Calculated properties

Compound  Space group  System  Method  Remark  Result  measured
tetragonal O5 Si1 V2  I41/amd  -  r2SCAN meta-GGA  -  formation energy from the elements -2.79 eV/atom  -
monoclinic Cd1 Cu2 S1 Se3 Si1  Cm  temperature: 300  HSE06 hybrid DFT  -  component of the lattice thermal conductivity tensor along c at 300 K (DFT-HSE06, BTE) 3.19 W m⁻¹ K⁻¹  -
tetragonal Ga1 Nd1 O4 Sr1  I4mm  -  r2SCAN meta-GGA  -  formation energy from the elements -2.96 eV/atom  -
Ca2Y2O5  Cmce  (110) surface  r2SCAN meta-GGA  -  ionization potential 4.94 eV  -
rhombohedral Cd1 In1 P1 S1  R3m  -  r2SCAN meta-GGA  -  κph,a (300 K, r2SCAN BTE) 18.90 W m⁻¹ K⁻¹; component of the lattice thermal conductivity tensor along b at 300 K (DFT-r2SCAN, BTE) 18.90 W m⁻¹ K⁻¹; c-axis lattice thermal conductivity at 300 K from the Boltzmann transport equation with r2SCAN 17.74 W m⁻¹ K⁻¹; phonon MFP at 50% of cumulative κL at 300 K from the Boltzmann transport equation with r2SCAN 222.1 nm; direction-averaged phonon thermal conductivity of the isotopically pure crystal at 300 K from the Boltzmann transport equation with r2SCAN 19.13 W m⁻¹ K⁻¹; four-phonon scattering fraction for heat-carrying modes at 300 K from the Boltzmann transport equation with r2SCAN 23.0 %  -
triclinic Ni9 O10 Zn1  P-1  -  harmonic phonons (r²SCAN+U, with PBEsol+U's Born charges)  -  lowest q = 0 optical phonon wavenumber at the r2SCAN+U level (negative for an unstable mode) 154 cm⁻¹; ⟨ωph⟩ (r2SCAN+U) 319 cm⁻¹; E_ZPE (r²SCAN+U) 59.4 meV/atom; maximum phonon frequency (r2SCAN+U) 573 cm⁻¹; r2SCAN+U lattice heat capacity per unit volume at 298 K in the harmonic approximation 3.648 MJ/(m³·K)  -
tetragonal Al2 Pb1 S4  I422  -  r2SCAN meta-GGA  -  incompressibility 43 GPa  -
orthorhombic In2 Mg5  Ibam  -  r2SCAN meta-GGA  -  r2SCAN square-wire resistivity ρ (w = 8 nm, T = 300 K) 30.6 uOhm cm  -
trigonal Cs1 O8 S2 Sc1  P-3m1  (0001) slab  r²SCAN+rVV10  -  ionization potential 5.82 eV  -
HoPtSb  F-43m  -  r²SCAN+rVV10  4f moments left out  net magnetic moment μ 0.00 μB per atom  -
tetragonal Be2 Ge1 O7 Y2  P-421m  -  Boltzmann equation in the hybrid HSE06  -  coherence (tunnelling) conductivity normalised to total κL at 300 K (HSE06 + BTE) 12.00 %; mean phonon Γ/ω (HSE06, 300 K) 2.4 %; average lattice thermal conductivity at 300 K from the Boltzmann transport equation (HSE06) 4.69 W m⁻¹ K⁻¹  -
β-Si3N4  -  -  r²SCAN+rVV10  -  G 130 GPa; Young modulus 334 GPa  shear modulus 122 GPa (β, ceramic, hot-pressed, directional average), Young's modulus 310 GPa (β, ceramic, isotropic polycrystal)
tetragonal Mo2 O6 V1  P42/mnm  gap: HSE06, wavelength: 193, period: 100, width: 30, height: 150  r²SCAN, with independent particles  -  n (film, λ = 193 nm) 1.72; extinction coefficient k of the film at 193 nm 1.01  -
orthorhombic As1 Bi1 S3  Pnma  -  HSE06+D3  -  calculated electronic band gap 1.66 eV  -
monoclinic Fe1 Li3 O12 V4  C2  -  r²SCAN+U  -  G 40 GPa; Young modulus 104 GPa  -
orthorhombic Fe2 Se2 Tl1  Cmcm  -  r2SCAN meta-GGA  -  formation energy from the elements -0.37 eV/atom  -